Simulation summary

| crystal | symmetry | case | theory | vacuum work function [eV] |
|---|---|---|---|---|
| tetragonal Mn₅SiB₂ | I4/mcm, #140 | (001) facet, outermost layer Si, subsurface 2 Mn | DFT (r2SCAN) | 4.63 |
| tetragonal Pd-Pt-Ag-Zn compound PdPtAgZn | P4mm, #99 | (001) facet, outermost layer Pt, subsurface Zn | DFT (r2SCAN) | 5.46 |
| tetragonal lanthanum magnesium silicide (LaMgSi₂) | I4₁/amd, #141 | (101) facet, outermost layer La, subsurface Mg, La and Si | DFT (r2SCAN) | 3.30 |
| La3Ni4P4O2 | I4/mmm | (1013) surface, ending in Ni2P2O over La | DFT (r2SCAN) | 3.96 |